{"compound": "wurtzite ZnO", "space_group": "P63mc", "system": "Ca on Zn's site, neutral", "method": "DFT (r2SCAN)", "smallest eigenvalue of the on-site force-constant matrix of Ca [eV/Å²]": 10.8, "middle eigenvalue of the on-site force-constant matrix of Ca [eV/Å²]": 13.2, "largest eigenvalue of the on-site force-constant matrix of Ca [eV/Å²]": 13.2}
{"compound": "zinc-blende GeSi", "space_group": "F-43m", "system": "Ca on Si's site, ordered model, charge -2, Ca relaxed off the site", "method": "hybrid DFT (HSE06)", "remark": "from a small supercell, whose images affect the defect strongly", "smallest eigenvalue of the on-site force-constant matrix of Ca [eV/Å²]": 4.1, "middle eigenvalue of the on-site force-constant matrix of Ca [eV/Å²]": 4.1, "largest eigenvalue of the on-site force-constant matrix of Ca [eV/Å²]": 9.9}